crystal; space group; theory; mean atomic volume [Å3/atom]
tetragonal VPtGa intermetallic; I4mm; PBEsol; 14.0
monoclinic Pt₂Co₅Rh₃Ni₆ intermetallic; C2; r²SCAN; 12.1
monoclinic Sr₆LiMgIn₄ intermetallic; C2/m; r2SCAN+D3(BJ); 33.6
orthorhombic scandium zirconium nitride Sc₂ZrN₃; Immm; r²SCAN; 11.6